Calculated properties

amorphous indium tin oxide (In:Sn = 5:1 in atomic ratio) with interstitial hydrogen (realization no. 2 of the 155-atom cell) was studied in HSE06 (relaxed in HSE06) + transition-state theory with r2SCAN prefactors (remark: a learned potential made the glass; the activation energy is too high, to judge by measurements on In-Ga-Zn oxides), where its Arrhenius Ea of defect diffusivity D, charge +1, 100–400 °C equals 1.37 eV and its log₁₀(D₀ / cm² s⁻¹) for charge state +1, 100–400 °C equals -2.1. the breaking of the W-O bond in a cluster model of WO3, WO2(OH)-OWO2OH, on reaction with HBr in the aqueous phase (3 additional explicit water molecules, 1 M pre-associated etchant, alternative to the lowest pathway found, incoming group binds to the metal first) was studied in ωB97M-V/C-PCM//B3LYP-D4 (remark: this method missed its lab check; the metal has fewer neighbors than in many solids, so may react far more easily than its film; the metal may hold too few waters; ωB97M-V's barriers on metals are below measured ones; forms with a further bridge, which can be much lower, were left out), where its Gibbs free energy of activation ΔG‡ at 25 °C for the greatest climb from the reactants or any previously reached minimum equals 65.6 kJ mol⁻¹. Mg on Al's site next to Zr on Al's site in α-Al2O3 (R-3c) (charge -1, spin 1/2, about C1 symmetry, nucleus: Zr with 6 O at 1.97 to 2.21 Å, part of the defect and with the most spin) was studied in DD-PBE0 on HSE06 geometries (remark: hardly checked against measurements for such a metal; the orbital term is left out, and may be large; the isotropic part lacks core polarization), where its Zr-91 spin-dipolar hyperfine constant A_dip (A∥ = A_iso + 2A_dip) equals 27.0 MHz. Within RPBE on rescaled r2SCAN geometries, the Cu-C pair (Cu on Rh's site and interstitial C) in Rh (Fm-3m) (108-site supercell, 4.27 Å apart, sharing 1 host neighbour, C beside 6 Rh) (remark: not checked against measurements) is found to have an Eb (positive if bound) of 0.025 eV. CH3I adsorbed on the Al-terminated Ni2Al3(10-11) surface was studied in rev-vdW-DF2 (remark: this method missed its lab check on binding energies), where its ΔG_ads (harmonic approximation, 200 °C, 10 Pa) equals 0.39 eV, its ΔG_ads (harmonic approximation, 300 °C, 10 Pa) equals 0.60 eV and its ΔG_ads (harmonic approximation, 400 °C, 10 Pa) equals 0.81 eV. the association complex formed by WH2Br3 and BH3 in the gas phase before they exchange ligands to yield WH3Br2 and BH2Br (doublet spin state) was studied in ωB97X-D3(BJ), where its B–Br distance (bond formed in the reaction) equals 3.69 angstrom and its Mayer bond order (MBO) of the B–Br bond created during the reaction equals 0.00. a bilayer of SnSSe (Se-Sn-S from the bottom) on SnSSe (S-Sn-Se from the bottom) in AbC AcB stacking (atomic planes listed from the bottom, A/B/C for anions and a/b/c for cations) was studied in rev-vdW-DF2 with spin-orbit coupling (remark: not checked against measurements), where its valence band maximum at the Γ point with respect to the top-surface vacuum level equals -6.292 eV, its layer 1 character of the valence-band maximum (bottom layer = 1) equals 55 %, its layer 2 character of the valence-band maximum (bottom layer = 1) equals 46 %, its CB edge position (M point) vs. top vacuum level equals -5.732 eV, its CBM weight on layer 1 from the bottom equals 37 % and its CBM weight on layer 2 from the bottom equals 63 %. Within PBEsol at r2SCAN's lattice, Cl on O's site next to interstitial H in monoclinic ZrO2 (P21/c) (charge -1, at a 3-fold site of O, C1 symmetry) is found to have a shortest defect bond length d_H-Zr from a single-k-point calculation in the 72-site supercell of 1.957 angstrom. The ligand transfer Cl* + Hdmae → dmae* + HCl (dmae = 2-dimethylaminoethoxide), which hands dmae to a top Ni atom (originally bonded to 5 Cl) on NiCl2(10-14) surface (1.44 nm² slab cell) was studied in r2SCAN+rVV10, where its ZPE correction to Ea (from the adsorbed state) equals -0.15 eV, its ΔZPE of the transition state relative to the separated reactants equals -0.12 eV and its ZPE correction to the adsorption energy before reaction equals 0.03 eV. the transition state of the gas-phase abstraction Rh(Me-amd)(CO)2 + NH2 → Rh(CH3NC(CH2)NCH3)(CO)2 + NH3 (doublet path; Me-amd: N,N'-dimethylacetamidinate) was studied in ωB97X-D3(BJ), where its length of the breaking C–H bond equals 1.30 angstrom, its MBO(C–H) for the breaking bond equals 0.57, its length of the developing nitrogen–hydrogen bond equals 1.30 angstrom and its BO_Mayer(N–H) of the forming bond equals 0.49. the product complex of the gas-phase abstraction NiCl2 + GeH3 → NiCl + GeH3Cl (doublet) was studied in PBE0-D3(BJ)//ωB97X-D3(BJ) (remark: not checked against measurements), where its H − H(separated reactants) at 298 K equals -156.9 kJ mol⁻¹. Within PBEsol ΔSCF on r2SCAN+rVV10 geometries, a C atom (in C2H6N; bonded to 3 H and N; one of 2 alike) of the adsorbed product of the step Ta(NMe2)5 → Ta(NMe2)4* + NMe2* on pristine Cu(111) (surface coverage 1.14 nm⁻²) (remark: not checked against measurements; the product may have lower forms; the hole is probably overscreened in this small cell) is found to have a C 1s binding energy plus the adsorbate-free surface's work function, minus the 1s binding energy of C bonded to 3 H and N in gas-phase Ta(NMe2)5 of -0.46 eV. An O atom (bonded to 3 In and 1 Ga at 2.05 to 2.53 Å) in non-crystalline In-Ga oxide of metal composition In:Ga = 2:1 (quenched structure 6, no defects) was studied in LAK on r2SCAN geometries (remark: such values missed their lab check; a learned potential made the glass), where its oxygen-17 quadrupolar coupling C_Q equals 3.96 MHz. A B substitutional paired with Ni at an interstitial site in elemental silicon-I (charge 0, spin 1/2, about Cs symmetry, nucleus: Si with 4 Si at 2.35 to 2.38 Å, 4.4 Å from the atom with the most spin, mean of 2 alike) was studied in HSE (remark: the isotropic part lacks core polarization), where its isotropic HFCC of ²⁹Si equals -8.71 MHz and its anisotropic part b of the silicon-29 hyperfine interaction (where A∥ = a + 2b) equals -1.22 MHz. adsorbed ClF3 on bare Al(111) (coverage 0.91 per nm², reacted: split into Cl (on Al) and 3 × F (on Al), 3 Cl-F bonds opened) was studied in r2SCAN+rVV10 (remark: this method missed its lab check), where its reactive adsorption energy E_ads vs. gas-phase adsorbate (more negative = stronger binding) equals -12.90 eV. The Br–vacancy complex in nickel (Ni) (#225) (ferromagnetic, Br coordinated by 12 Ni, including the vacancy formation energy, referenced to HBr with H2 released) was studied in RPBE (remark: not checked against measurements), where its solution energy E_sol excluding zero-point energy equals 3.23 eV and its ZPE-corrected solution energy equals 3.22 eV. Within HISS, Ge on Si's site next to Ti on Si's site in 4H-SiC (P63mc) (on the hexagonal site of Si and the quasi-cubic site of Si, net spin 0 μB at charge 0 and 1 μB at charge -1) (remark: the pair isn't bound at some charges; such values missed their lab check) is found to have an Eem^vert (e⁻ capture, initial q = 0) of 0.17 eV, an E_opt (vertical), electron photoionization to the conduction band from charge -1 of 1.07 eV, an Eem for hole capture at q = -1 (vertical, if radiative) of 2.61 eV and a vertical photoionization energy for hole emission from charge state 0 of 3.51 eV. a Si dangling bond (backed by three N) near the interface of Si3N4 on the polar faces of Al0.25Ga0.75N (1.0 Å into the amorphous Si3N4 from interface 2, the N face, (000-1), of Al0.25Ga0.75N against Si3N4, total charge 0, reaction: Si-H + HF → Si-F + H2) was studied in HISS + transition-state theory with a kT/h prefactor (remark: one path at one site in one model; not checked against measurements), where its log10 of the ZPE-corrected forward rate constant in s⁻¹ at 125 °C equals -12.0, its log10 of the ZPE-corrected forward rate constant in s⁻¹ at 400 °C equals -1.6, its log10 kr (s⁻¹, ZPE-corrected, T = 125 °C) equals -11.5 and its log10 kr (s⁻¹, ZPE-corrected, T = 400 °C) equals -1.3. Within GGA-PBEsol, BaTiO3 in the perovskite structure with 1 Ca and 1 Hf substituting for Ba and Ti, respectively, per 8 f.u. (1 SQS cell, unstressed, sp. gr. R3m, apc ≤ bpc ≤ cpc) (remark: not checked against measurements) is found to have an a of 4.001 angstrom, a b-axis lattice constant of 4.001 angstrom, a c of 4.001 angstrom, a formula-unit volume of 64.03 Å^3, an avg. ∠M–X–M (X = anion linking MX₆ octahedra) of 172.4 ° and a maximum absolute deviation of the lattice angles α, β, γ from 90° of 0.2 °. one Sc atom on a free-standing trigonal-prismatic (1H) MoTe2 monolayer lacking one Te atom in the upper face and the Te atom directly beneath it was studied in rev-vdW-DF2 on r2SCAN+rVV10 geometries (remark: the same calculation in r2SCAN+rVV10 missed its lab check), where its transition-state energy relative to the isolated atom, for passage through the sheet equals -3.54 eV and its energy relative to an adatom on the pristine sheet at the transition state for passing through equals -1.83 eV. Within r2SCAN with HSE06 band edges, vanadium substituting for Sr in tausonite (strontium titanium oxide) (using elemental reference phases for the atomic chemical potentials) (remark: not checked against measurements) is found to have a formation energy (EF = Eg/2) of 1.91 eV and a lowest-formation-energy charge state at midgap of 3 e. the aqueous-phase hydrolysis of the Si-O linkage by water in the Si(OH)2F-OSiH3 cluster representing SiO2 (without additional explicit water molecules, etchant 1 mol L⁻¹, associative route) was studied in B3LYP-D4/C-PCM (remark: this method missed its lab check), where its free energy rise between the two structures that determine the ωB97M-V barrier (25 °C) equals 135.9 kJ mol⁻¹. The reaction O-ZnCl* + H → O-Zn* + HCl (ligand's removal by a hydrogen atom; following O-H* + ZnCl2 → O-ZnCl* + HCl; the grafted Zn is bonded to one O and one OH of the surface) on α-cristobalite SiO2(101) with 4.9 single silanols per nm² (1.63 nm² cell) was studied in r2SCAN+rVV10 (remark: not checked against measurements), where its adsorption energy prior to reaction, negative for binding equals -0.03 eV, its ΔE_rxn from the separated reactants to the separated products equals 0.33 eV, its E_rxn with the gaseous product still adsorbed, relative to the separated reactants equals -0.24 eV and its product desorption energy equals 0.57 eV. A C atom (in C2H5Zn; bonded to 2 H, C and Zn) of reacted ZnEt2 (split into C2H5Zn (on N) and C2H5 (on Si)) on pristine (10-10) facet of β-phase Si3N4 (surface coverage 0.76 nm⁻²) was studied in r2SCAN on r2SCAN+rVV10 geometries (remark: other products may be lower), where its C Bader charge (ground state) equals -0.29 e, its q_Bader(C) with the core hole (hole charge included) equals -1.13 e and its ΔN_Bader of the adsorbate (core-hole state minus ground state, overestimates charge transfer) equals 0.20.